Cu-on-Cu(100) growth (strain +2%, substrate temperature 410 K, deposition rate 0.02 ML/s) by DFT (PBE) → terrace barrier 0.589 eV, descent barrier 0.601 eV
In4NiPa2Sb2 in I4/mmm, No. 139 by r2SCAN meta-GGA → volume 24.5 Å³/atom